compound  system  method  shortest distance from the molecule's H to the surface's Cu [Å]  height of the precursor's Ru above the undisturbed layer's top heavy atom [Å]  net Bader charge of the adsorbed molecule [e]
clean Cu(111)  bis(cyclopentadienyl)ruthenium adsorbed on a full inhibitor layer of acetylacetone (enol) (bound by Hacac → C5H7O2* + ½ H2; 2.7 per nm²), less one molecule per cell,, cell footprint 1.48 nm²  r2SCAN+rVV10  2.68  0.9  -0.05